DFT results

[DFT (r2SCAN)] N_O in a-InGaZnO4 (cooling rate 270 K/ps), charge +1, as N bonded to an O, with O bonded to Zn at 2.02 Å, In at 2.39 Å, and N bonded to Ga at 1.89 Å, Ga at 2.04 Å, In at 2.21 Å (remark: a learned potential made the glass): O-N bond length = 1.521 Å, highest harmonic wavenumber of the defect's atoms, with the host held = 754 cm-1, Bader charge of that O = -0.86 e, Bader charge of that N = -0.92 e